GGA-PBE run on ordered Sn0.5Ge0.5Te (space group R-3m) (remark: doubtful: the gap is so narrow that the bands may be crossed or inverted) finished: calculated lowest direct bandgap = 0.119 eV